With r2SCAN on HSE06 geometries, we obtain for Ag on Zn's site next to a vacancy of Zn in wurtzite ZnO in P63mc (charge 0, spin 1/2, about Cs symmetry, nucleus: Zn with 4 O at 1.96 to 1.98 Å, 4.39 Å from the atom with the most spin, mean of 2 alike) (remark: the isotropic part lacks core polarization) an isotropic ⁶⁷Zn hyperfine coupling a of -3.01 MHz and an axial ⁶⁷Zn hyperfine coupling b (A∥ = a + 2b) of 0.36 MHz.
Calculations on Hf at the Ga position neighboring Zn at the Ga position in beta-Ga2O3 (charge +1, spin 1/2, on the Ga site with 4 O at a mean 1.84 Å and the Ga site with 6 O at a mean 2.00 Å, about C1 symmetry, nucleus: Zn with 4 O at 1.90 to 1.98 Å, part of the defect, 1.98 Å from the atom with the most spin) with r2SCAN on HSE06 geometries (remark: the isotropic part lacks core polarization) yield an isotropic ⁶⁷Zn hyperfine coupling a of -11.0 MHz and an axial ⁶⁷Zn hyperfine coupling b (A∥ = a + 2b) of -1.83 MHz.
With DD-PBE0 on HSE06 geometries, we obtain for Li at the Zn position neighboring Li at the Zn position in InGaZnO4 in #10 (Ga and Zn ordered in rows, charge -1, spin 1/2, about Cs symmetry, nucleus: Zn with 4 O at 1.96 to 2.03 Å, 4.11 Å from the atom with the most spin, mean of 2 alike) (remark: the isotropic part lacks core polarization) an isotropic ⁶⁷Zn hyperfine coupling a of -1.10 MHz and an axial ⁶⁷Zn hyperfine coupling b (A∥ = a + 2b) of 0.19 MHz.
Calculations on Li at the Ga position neighboring Zn at the Ga position in hexagonal GaN (charge -1, spin 1, about Cs symmetry, nucleus: Zn with 4 N at 2.00 to 2.03 Å, part of the defect, 3.29 Å from the atom with the most spin) with PBEsol on HSE06 geometries (remark: the isotropic part lacks core polarization) yield an isotropic ⁶⁷Zn hyperfine coupling a of -10.2 MHz and an axial ⁶⁷Zn hyperfine coupling b (A∥ = a + 2b) of -2.41 MHz.